We ran ωB97X-D3(BJ) on gaseous Ge(SH)3 (name: tris(sulfanyl)germanium) and found that its Ge–S distance (center to ligand) is 2.218 angstrom and its bond angle ∠(S–Ge–S) is 107 °.